Computed values

Compound & Symmetry & observed & Functional & Result \\
\hline
Nb$_{5}$Sn & P2/m, monoclinic & - & HSE06 & mean atomic volume 18.3 A^3/atom \\
BaMgSF$_{2}$ & P4mm, tetragonal & - & MN12-SX & calculated E$_{g}$^dir 3.954 eV \\
CoGe$_{2}$ & Pnnm, orthorhombic & CoGe2 (face-centered orthorhombic): density = 7.5 g/cm³ & r2SCAN & crystal density 7.548 g/cm3; avg. NN distance r$_{NN}$ 2.362 angstrom; lattice parameter a 5.664 angstrom; cell length b 5.766 angstrom; length of lattice vector c 2.751 angstrom; mean Co-site bond distance (CN = 6) 2.374 angstrom \\
TiIrRhSn & I-4m2, tetragonal & - & PET-MAD-S 1.6 (machine-learned potential) & maximum zone-centre vibrational frequency of the computational cell 291.0 cm-1; mixing enthalpy with respect to I4/mmm TiRh$_{2}$Sn and I4/mmm TiIr$_{2}$Sn -2.721 meV/atom \\